Computed values

cubic Co(100) on a rhombohedral NaYS2(10-14) substrate
functional: r²SCAN+rVV10
remark: this method failed a lab check: work of separation
interfacial work of separation: 1.23 J/m^2